[r²SCAN] amorphous 5:1:3 indium-gallium-zinc oxide, O atom (bonded to 3 In and 1 Zn; 2.91 Å from the defect) at interstitial H (charge +1; as a hydroxyl; nearest metals In at 2.5 Å, In at 2.5 Å, In at 3.0 Å, In at 3.0 Å and In at 3.0 Å) (remark: such values missed their lab check; a learned potential made the glass): C_Q (e²qQ/h) of ¹⁷O = 2.72 MHz, η_Q = 0.70
[r²SCAN] amorphous 2:2:1 indium-gallium-zinc oxide, O atom (bonded to 2 In and 1 Ga; 3.53 Å from the defect) at interstitial H (charge -1; as a hydroxyl; nearest metals Zn at 2.5 Å, Ga at 2.5 Å, In at 2.7 Å, Ga at 2.8 Å and Ga at 2.8 Å) (remark: such values missed their lab check; a learned potential made the glass; metals trap two of the electrons, and in HSE06 such forms are almost never as stable as charge +1): C_Q (e²qQ/h) of ¹⁷O = -3.46 MHz, η_Q = 0.76
[transition-state theory on r²SCAN+rVV10] amorphous MoO3 with 4.1 × 10¹⁴ OH/cm² (model of Mo native oxide), reaction O-H* + HfCl4 → O-HfCl3* + HCl at a full inhibitor layer of butanethiol (bound by BuSH + OH* → C4H9S* + H2O; 4.1 per nm²), less one molecule per cell,, 1.46 nm² cell, gas at 10 Pa (remark: not checked against measurements; from a constrained structure, not a true saddle; one patch of a glass that a learned potential made; the products lie above the transition state; with estimated vibrations): Arrhenius E_a of the reaction from the adsorbed state at 250 °C = 0.57 eV, log10 of the prefactor of the reaction from the adsorbed state in s⁻¹ at 250 °C = 13.1, log10 of the rate constant from the adsorbed state in s⁻¹ at 250 °C = 7.6, log10 of the reactive sticking probability at 250 °C = -0.1
[DD-RSH-CAM] bixbyite indium oxide, Ag_In defect, on the 24d site with 6 O neighbours at a mean 2.19 Å: emission bandwidth at 300 K for electron capture by a center of charge +1 = 0.59 eV
[optB88-vdW//r²SCAN+rVV10] H/Si(100)-(2×1) at one H per dimer atom, tricarbonyl(1,3-cyclohexadiene)ruthenium adsorbed, 1.18 nm² cell (remark: not checked against measurements): E_ads of the molecule (negative = bound) = -0.65 eV
[ωB97M-V//ωB97X-D3(BJ)] gas-phase dissociative electron attachment e⁻ + ZrCpH → ZrCp + H⁻ (remark: not checked against measurements; a ground state's spin is unsure): thermochemical threshold E_th(0 K) = 2.49 eV
[transition-state theory on rev-vdW-DF2//r²SCAN+rVV10] Ru(0001) (clean surface), reaction [C4H9N]H* + HfCl4 → [C4H9N]HfCl3* + HCl at a full inhibitor layer of butylamine (bound by BuNH2 → C4H10N* + ½ H2; 2.5 per nm²), 1.57 nm² cell, gas at 10 Pa (remark: not checked against measurements; from a constrained structure, not a true saddle; the products lie above the transition state; with estimated vibrations): log10 of the rate constant from the adsorbed state in s⁻¹ at 250 °C = -2.3
[RPBE//rev-vdW-DF2] dissociation of cyclo[CH(SiH2)CHCHCHCH]* into cyclo[CH(SiH)CHCHCHCH]* and H* on the Si-terminated IrSi(011) surface (axes b < a < c) (remark: not checked against measurements): reaction energy E_rxn, non-interacting separate adsorbates = -0.04 eV
[scalar-relativistic PBE0] isolated neutral Ne–Kr atom pair, lowest electronic state found, relative to the separate atoms (remark: the same calculation in r2SCAN missed its lab check on noble gases' repulsion below 80 eV): pair interaction energy at an interatomic distance of 0.15 Å = 11866.7 eV, pair interaction energy at an interatomic distance of 0.2 Å = 6942.1 eV, pair interaction energy at an interatomic distance of 0.25 Å = 4401.5 eV, pair interaction energy at an interatomic distance of 0.3 Å = 2893.2 eV, pair interaction energy at an interatomic distance of 0.35 Å = 1969.7 eV, pair interaction energy at an interatomic distance of 0.4 Å = 1387.0 eV
[DD-PBE0 on HSE06 geometries] wurtzite AlN [P63mc], vacancy of N, charge -2, spin 1/2, about Cs symmetry, nucleus: Al with 4 N at 1.86 to 1.90 Å, 5.24 Å from the atom with the most spin, mean of 2 alike: e²qQ/h of ²⁷Al = -3.21 MHz, net spin within the atom's Voronoi cell = 0.010 electrons
[PBEsol (partly with r²SCAN force constants) + T-matrix and Boltzmann transport] wurtzite GaN [P63mc], Hf on Ga's site, charge +1, no free-carrier scattering, 1e20 defects/cm³, averaged over directions (remark: the same calculation in r2SCAN missed its lab check on dopants that give free carriers; the defect's scattering is probably a little low; from a small supercell, whose images affect the defect strongly): lattice thermal conductivity at 300 K with a boundary scattering length of 20 nm = 16.3 W/(m K), lattice thermal conductivity at 300 K with a boundary scattering length of 100 nm = 35.2 W/(m K), lattice thermal conductivity at 300 K with a boundary scattering length of 1000 nm = 60.7 W/(m K)
[rev-vdW-DF2] hexagonal Hf5Si3 [P63/mcm, hexagonal]: heat of formation = -0.73 eV atom⁻¹ [observed: formation enthalpy -133.5 kcal/mol (298 K)]
[PBEsol on r²SCAN+rVV10 geometries] Pbcn ZrO2 (110) slab in vacuum (4 cation layers), indexed on a 5.0 × 5.6 × 5.2 Å cell, with 2 H2O taken up on each face per 39 Å² cell (remark: not checked against measurements; the Pbcn crystal isn't quite a minimum; it may have no barrier to the lower form; sensitive to the arrangement of H; only metastable): absolute vacuum-level difference between the two surfaces = 0.00 eV
[HSE06 (partly with r²SCAN force constants) + T-matrix and Boltzmann transport] diamond-cubic germanium [Fd-3m, cubic], Si_i defect, neutral, 1e20 defects/cm³ (remark: the same calculation in r2SCAN missed its lab check; from a small supercell, whose images affect the defect strongly): relative lowering of the 300 K lattice thermal conductivity = 44 %, increase in thermal resistivity at 300 K = 12 m K/kW
[r²SCAN] wurtzite AlN with 16.7% B on the cation sublattice, (0001) film at +3% biaxial strain, one quasi-random Al40B8N48 cell (remark: not checked against measurements): static relative permittivity ε_r normal to c at constant strain = 9.53, static dielectric constant along c at fixed strain = 10.40
[PBEsol + Boltzmann transport with electron-phonon scattering] Cu2HfIn [Fm-3m] (remark: the same calculation in r2SCAN missed its lab check on Hall coefficients for a constant mean free path): ordinary low-field Hall coefficient R_H at 295 K (negative for electrons) = -2.81 ×10⁻¹⁰ m³/C, phonon-limited Hall mobility μ_H at 295 K = 22 cm²/Vs
[r²SCAN+rVV10//rev-vdW-DF2] an adlayer of BH on Cu(111), 0.9 nm² cell (remark: lies above a mixture of thinner and denser layers in rev-vdW-DF2): adlayer formation energy per adsorbate at 4.4/nm², with gaseous BH3 and H2 as reference states = -1.13 eV, adlayer formation energy per adsorbate at 8.9/nm², with gaseous BH3 and H2 as reference states = -1.14 eV, adlayer formation energy per adsorbate at 13.3/nm², with gaseous BH3 and H2 as reference states = -1.09 eV
[ωB97M-V//PBE0-D3(BJ)] gas-phase reaction Zr(NMe2)4(OMe2) → Zr(NMe2)4 + Me2O (remark: not checked against measurements): BDE at 298 K = 47.6 kJ mol⁻¹, Gibbs free energy of reaction at 298 K and 1 bar = -5 kJ mol⁻¹, Gibbs free energy of reaction at 500 K and 1 bar = -41 kJ mol⁻¹, Gibbs free energy of reaction at 700 K and 1 bar = -75 kJ mol⁻¹
[B2GP-PLYP-D3(BJ)//ωB97X-D3(BJ)] gas-phase dissociative electron attachment e⁻ + WO2(OH)(OtBu) → WO2(OH)⁻ + OtBu (remark: not checked against measurements): thermochemical threshold E_th(0 K) = 2.93 eV
[r²SCAN] near-interface Si dangling bond with three Si back-bonds at Si2N2O/Si(001), 1.0 Å into the Si from interface 2 (remark: one site in one model; the same calculation in HSE06 failed its lab check): effective correlation energy U_eff at charge state 0 = 0.95 eV
[LAK on r²SCAN geometries] amorphous-phase InGaZnO4, O atom (bonded to 1 In, 1 Ga and 2 Zn; 3.66 Å from the defect) at interstitial H (charge -1; as a hydroxyl; nearest metals Ga at 2.7 Å, In at 2.8 Å, In at 2.8 Å, Zn at 2.9 Å and In at 2.9 Å) (remark: such values missed their lab check; a learned potential made the glass; it may ionize in a larger cell; metals trap two of the electrons, and in HSE06 such forms are almost never as stable as charge +1): C_Q (e²qQ/h) of ¹⁷O = -1.46 MHz
[r²SCAN+rVV10] 4-formula-unit perovskite SrTiO3 cell containing 1 La and 1 Na in place of Sr atoms, lowest arrangement found, stress-free, space group P1 (remark: not checked against measurements; its symmetry isn't settled): average length of the bonds to titanium = 1.949 Å, shortest Ti bond length = 1.904 Å, Ti-site ECoN = 5.9, Δr_max(Ti) from the ideal site = 0.07 Å, Δr_max(O) from the ideal site = 0.30 Å
[r²SCAN-D4//ωB97X-D3(BJ)] gaseous WO2Me, name: methyldioxotungsten (remark: not checked against measurements): vertical ionization energy = 9.12 eV, adiabatic ionization energy (AIE) = 8.58 eV, EA (vertical) = 1.53 eV, EA_adiab = 1.70 eV, VDE of the anion = 1.99 eV
[ωB97M-V//ωB97X-D3(BJ)] the gas-phase silylation NbF5 + Si2H6 → Nb(SiH3)F4 + SiH3F (remark: not checked against measurements; part of the path wasn't followed, so the barrier may be higher): ΔH‡ (298 K, singlet, vs. separated reactants) = 95.3 kJ mol⁻¹
[HSE06 ΔSCF on r²SCAN geometries] low quartz (silica), (F_O + H_i) complex, charge 0, atom: Si with 1 H at 1.44 Å and 3 O at 1.60 to 1.63 Å, 1.4 Å from the defect (remark: such values missed their lab check; the frozen core may make Si's shifts 10 to 20% too large): ΔBE(Si 2p) vs. defect-free bulk = -0.96 eV
[r²SCAN-D4//ωB97X-D3(BJ)] reaction IrI4(g) + e⁻ → IrI3⁺(g) + I(g) + 2e⁻ (remark: not checked against measurements; includes a large, rough spin-orbit shift; a ground state's spin is unsure): thermochemical threshold E_th(0 K) = 9.89 eV
[CCSD(T)//ωB97X-D3(BJ)] the gas-phase ion-pair formation e⁻ + SeMe(CF3) → Se(CF3)⁻ + CH3⁺ + e⁻ (remark: not checked against measurements): thermochemical threshold E_th(0 K) = 9.66 eV
[r²SCAN] wurtzite indium nitride [P63mc, hexagonal], Sn_In defect, charge +1: Sn displacement from the ideal lattice site = 0.00 Å
[ωB97M-V//ωB97X-D3(BJ)] gas-phase dissociative electron attachment e⁻ + GeH3Me → GeH3 + CH3⁻ (remark: not checked against measurements): thermochemical threshold E_th(0 K) = 3.25 eV
[PBEsol ΔSCF on r²SCAN+rVV10 geometries] bare RuAl(110) surface, C atom (in CH3Zn; bonded to 3 H and Zn) of reacted ZnMe2 (split into CH3Zn (on Ru) and CH3 (on Al and Ru)), coverage 1.00 per nm² (remark: its lab check passed, but had no case like this; other products may be lower): C 1s core-level binding energy (CLBE, Fermi-level reference, aligned to one measured peak) = 283.08 eV
[HSE] tetragonal (P42/nmc) ZrO2 with Gd on 6.25% of the cation sites, Ce on 3.12% of the cation sites and compensating vacancies on 1.56% of the O sites, stress-free, one quasi-random Zr29Gd2CeO63 cell (remark: not checked against measurements): mean electronic dielectric constant = 4.71
[GGA-PBEsol] (0001)-oriented α-Al2O3 with a hydroxylated surface (15.3 bridging OH sites/nm²), band of the O-C stretch of CH3 bonded to O (the lower in wavenumber of 2 such; 2 modes per cell) at the reacting site after the step O-H* + Hf(OMe)4 → O-Hf(OMe)3* + MeOH, 1.4 nm² cell (remark: the product may have lower forms): mean bond distance of the stretching bonds = 1.402 Å